* SnCd4Se3Te2 (R3m): PET-OMAD-S (machine-learned potential) mean atomic volume 24.9 Å³ per atom
* AlFe4Ge3 (Im-3m): PBEsol mean atomic volume 11.4 Å³ per atom
* InAl3AsSb3 (R3m): MS0 mean atomic volume 29.4 Å³ per atom
* Ag2ZnPbSe4 (I-42m), at 3 GPa: r²SCAN mean atomic volume 25.7 Å³ per atom
* ZnCuSr2 (R3m): optPBE-vdW mean atomic volume 33.0 Å³ per atom
* Zn5Cd2S5Te2 (R3m): HSE06 mean atomic volume 24.0 Å³ per atom
* AlB3N4 (P-43m), uniaxial strain ε = -1.5% along [111]: PET-OMAD-S (machine-learned potential) mean atomic volume 6.9 Å³ per atom
* Al6Ga3ZrHf2 (Fmmm), external pressure of 6 GPa: PET-OMat-S (machine-learned potential) mean atomic volume 16.6 Å³ per atom